Calculated properties

| compound | space group | case | functional | remark | result |
|---|---|---|---|---|---|
| Ag2CuAlSe4 | I-4 | point defect Co_Cu, on 1 of 4 sublattice sites | DFT (PBEsol) | - | cell parameter a 5.764 Å; lattice constant c 11.11 Å; ⟨d⟩ from the doped site to its 4 NNs 2.274 Å; change in cell volume per atom -0.297 % |
| Li9MgCo2O3 | P-3m1 | - | r2SCAN meta-GGA | - | formation enthalpy -0.6 eV atom⁻¹ |
| α-NaVO3 | C2/c | (110) facet, 13.8 Å thick layer | SOGGA | - | electron affinity χ 3.9 eV |
| CsAu3S2 | P-3m1 | - | HSE06 hybrid DFT | - | calculated maximum bandgap in the neighbourhood of the Fermi energy 3.084 eV; calculated energy gap between occupied and unoccupied states 3.084 eV |
| ScCuZrSe4 | Imma | Y substituting for Sc, 1 in 4 | r2SCAN+D3(BJ)-ATM | - | substitutional energy -0.3 eV |
| HfSnS2Te2 | Imma | Bi substituting for Te, 1 in 8 | DFT (PBEsol) | - | density of states within about 0.4 eV of the Fermi energy 0.228 states/eV per atom |
| CsHO | Pnma | point defect K_Cs, on 1 of 16 sublattice sites | HSE06 hybrid DFT | - | calculated maximum bandgap in the neighbourhood of the Fermi energy 5.197 eV; calculated energy gap between occupied and unoccupied states 5.197 eV |
| Mg4HfZr3Rh4Ga4 | P-43m | - | MS0 | - | n(193 nm) 1.262; Im(ñ) at 193 nm 2.063 |
| HfZr4C5 | I4/mmm | (110) facet, 4.7 Å thick layer | SG4 | doubtful: it includes the strain energy of another functional's geometry | surface energy per unit area 2.0 J/m^2 |
| Y3ZnGa2 | P-3m1 | (10-10) facet, 12.9 Å thick layer | DFT (PBEsol) | - | density of states within about 0.2 eV of the Fermi energy 0.725 states/eV per atom |
| Cu2GaAlS4 | I-42m | As substituting for S, 1 in 16 | HSE06 hybrid DFT | - | calculated maximum bandgap in the neighbourhood of the Fermi energy 1.457 eV; calculated energy gap between occupied and unoccupied states 0.000 eV |
| FrZnAs | P-6m2 | (11-20) facet, 10.6 Å thick layer | MS0 | - | electron affinity χ 2.1 eV |
| TaNbMoP3 | Cm | (010) facet, 9.8 Å thick layer | vdW-DF3-opt2 | - | vacuum work function 4.5 eV |
| Mg3MnO4 | Cmmm | point defect Ni_Mn, on 1 of 8 sublattice sites | PBEsol+U | - | net spin magnetic moment per cell 3 Bohr magnetons; maximum atom-resolved spin moment 4.589 Bohr magnetons |
| SrRhSn | P4/nmm | - | r2SCAN meta-GGA | - | density of states within about 0.2 eV of the Fermi energy 0.750 states/eV per atom |
| ZrCl2I2 | P2/c | point defect Se_Cl, on 1 of 12 sublattice sites | rVV10 | - | net spin magnetic moment per cell 1 Bohr magnetons; maximum atom-resolved spin moment 0.362 Bohr magnetons |
| In2NP | P3m1 | point defect S_P (site 1 of 2), on 1 of 8 sublattice sites | r2SCAN meta-GGA | - | cell parameter a 3.851 Å; lattice constant c 12.68 Å; ⟨d⟩ from the doped site to its 4 NNs 2.576 Å; change in cell volume per atom 0.216 % |
| Sr2Pd4GeBi3 | P-4m2 | neutral point defect Pd_Bi (4-fold site), 30-atom supercell | AM05 | - | density of states within about 0.4 eV of the Fermi energy 0.535 states/eV per atom |
| TaPdNiTe3 | P2_1/m | freestanding sheet, 1 ML | DFT-LDA | - | vacuum work function 4.7 eV |
| Au13Cu3 | Amm2 | neutral point defect Cu_Au (site 1 of 7), 32-atom cell, Au-rich growth conditions | r2SCAN+SOC | doubtful: it includes the strain energy of another functional's geometry | ΔEf 0.0 eV |
| Sc8As4S3 | C2/m | neutral point defect V_Sc (next to 2 As and 3 S), 30-atom supercell | HLE17 | - | density of states within about 0.4 eV of the Fermi energy 0.497 states/eV per atom |
| MnVB6 | Cm | - | mTASK | - | net magnetization 0.2 μ_B/atom |
| Sr2Pd3InSn4 | P-4m2 | neutral Sn interstitial, 30-atom cell | optB88-vdW | - | density of states within about 0.4 eV of the Fermi energy 0.369 states/eV per atom |
| Ca2Pt4Ga3Al | P-4m2 | - | r2SCAN meta-GGA | - | cell parameter a 4.113 Å; lattice constant c 10.94 Å |